Compound	Symmetry	System	Theory	Frequency ω at which the normalized cumulative κL of 100 nm grains reaches 50% [1/cm]	Frequency ω at which the normalized cumulative κL of 100 nm grains reaches 90% [1/cm]
holmium vanadate (HoVO4)	No. 141	calculated at 600 K	DFT-r2SCAN	73	322
Ba5Os3O15Cl	P63cm	at 300 K	DFT-r2SCAN	32	164
magnesium dititanate (MgTi2O5)	No. 15	calculated at 600 K	DFT-r2SCAN	105	347
matlockite-type gadolinium oxide chloride	-	calculated at 600 K	DFT-r2SCAN	102	425
KAuSe2	No. 127	calculated at 600 K	r2SCAN+rVV10	52	86
Ba6Zn6ZrS14	No. 140	calculated at 300 K	r2SCAN+rVV10	42	250
trigonal rubidium hexafluorogermanate	-	calculated at 300 K	DFT-r2SCAN	55	346
perovskite YFO	-	calculated at 600 K	r2SCAN+U	80	343
La3(BO3)S3	No. 2	calculated at 300 K	DFT-r2SCAN	59	136
SnTeSe	No. 12	calculated at 600 K	r2SCAN+rVV10	50	94
LiVPO4	Cmcm	at 600 K	r2SCAN+U	121	255
Sr5Co2N4	No. 130	calculated at 300 K	DFT-r2SCAN	49	129